Simulation summary

Formula, Symmetry, Theory, Net moment [μB per atom]
lutetium carbodiimide, C2/m, r²SCAN, 0.00